Calculations on TaPt in P4/nmm, No. 129 with DFT-PBEsol yield a B_0 of 254 GPa.

Calculations on ordered Mg0.25Zn0.75Se in Pm, No. 6 with hybrid DFT (HSE06) yield an electron effective mass of 0.15 m₀.